{"formula": "AgAu₂O₄", "sg": "I4₁/a", "case": "at T = 300 K", "xc": "r²SCAN", "cubic-to-harmonic force ratio in percent at classical thermal displacements": 14, "percent of heat-carrying phonon scattering due to four-phonon processes": 6, "wave-like tunneling share of κL in percent": 2}
{"formula": "NiZnSb", "sg": "F4̄3m", "xc": "r²SCAN", "room-temperature resistivity [μΩ-cm]": 7.7}